First-principles data

C54-TiSi2(001), restructured from the clean surface, after adsorbing 7.7 I per nm², reaction I(g) → I(surface), simulation cell with a 1.57 nm² cross-section parallel to the surface | RPBE//r2SCAN+rVV10 (remark: not checked against measurements; a rebuilt layer, which a real surface needn't reach) | mean differential reaction energy over the range from zero to this coverage -1.97 eV
molybdenum disulfide, recoiling S atom, 2H, PKA with 3 Mo neighbours, 150 atoms, T = 0 K, r2SCAN+rVV10 lattice, ≈3° from one bond vector, heading into that neighbour, 3° from the closest bond vector, θc = 47°, passing 0.1 Å from the Mo atom 2.4 Å ahead, one run with E_PKA = 24.8 eV | r2SCAN molecular dynamics | time of maximum E_pot 111.5 fs | distance of the primary knock-on atom (PKA) from its initial position when the potential energy is highest 3.11 Å | minimum Mo–Mo pair separation r_min attained in the simulation box 2.49 Å | closest approach between any molybdenum atom and any sulfur atom in the cell 1.49 Å | minimum S–S pair separation r_min attained in the simulation box 1.79 Å
3-atom Au nanocluster on β-Si3N4(10-10) whose surface holds 4.5 NH2 and 4.5 NH per nm², most stable cluster geometry obtained, surface reaction not included | r2SCAN+rVV10 (remark: this method missed its lab check; may include a change of the surface itself) | average adatom–adatom binding energy per atom of the cluster, isolated-adatom reference (positive = attractive) 1.14 eV | single-atom removal energy, referenced to an isolated adatom on the surface 0.80 eV | energy per atom relative to the bulk metal 1.30 eV | cohesive energy per atom of the adsorbed cluster, including its bonding to the surface, vs. free atoms (positive = bound) 2.51 eV
tetragonal germanium dioxide, Cd_Ge, N↑ − N↓ equivalent to 1 μB at q = -1 and 0 μB at q = -2 | HSE | mass-weighted structural difference ΔQ = (Σ mi ΔR_i²)^½ between charge states -1 and -2 0.96 amu^½ Å | max. atomic displacement, -1/-2 0.06 Å